Computed values

Q: What does DFT (PBEsol) give for Fe5Co6Pb (Immm)?
A: The net magnetic moment is 1.94 μB/atom.

Q: What does DFT (PBEsol) give for SnB2VO6 (R-3, rhombohedral) (uniaxial strain ε = -2.4% along [0001])?
A: The net magnetic moment is 0.10 μB/atom.

Q: What does DFT (PBEsol) give for Ti3MoRu3Co (P4mm, tetragonal)?
A: The net magnetic moment is 0.19 μB/atom.

Task: estimate the PBEsol+SOC result for Fe (Fm-3m, cubic) ([001]–[110] shear strain: +2.4%).
Answer: net magnetic moment 0.41 μB/atom
In experiments on unstrained Fe (Im-3m), the saturation moment per atom is 2.22 μB (bulk).

Task: estimate the DFT (PBEsol) result for Fe3N2 (I4/mmm) (spins alternating (110) planes).
Answer: net magnetic moment 0.00 μB/atom

Q: What does DFT (LDA) give for Ti3CrTe6 (R-3, rhombohedral) (remark: doubtful: the run may have ended in a false, metastable or unconverged electronic or spin state)?
A: The net magnetic moment is 0.00 μB/atom.

Task: estimate the PBEsol+SOC result for Ba2CoUO6 (Fm-3m).
Answer: net magnetic moment 0.30 μB/atom

Task: estimate the hybrid DFT (HSE06) result for FeCo9Pt2 (P3m1) (+1% biaxial strain in the (11-20) plane) (remark: doubtful: the cells may be in different spin or electronic states, so their differences needn't come from the stated change).
Answer: net magnetic moment 1.79 μB/atom